Within r2SCAN, GdAuIn (P-62m) is found to have an unscreened Drude ħω_p of 2.70 eV, a minimum Drude plasma frequency over polarization directions of 1.57 eV, a first (lowest) plasmon energy of 12.94 eV, an absorptance averaged over the solar spectrum in the opaque limit of 43 %, a visible transmittance T_vis at a film thickness of 10 nm of 25 % and a spectral extent of optical hyperbolicity of 0.20 eV.